Simulation summary

At the r2SCAN level, Zr₇VNi₈As₈ [No. 6] shows a magnetic moment per atom of 0.00 μ_B/atom.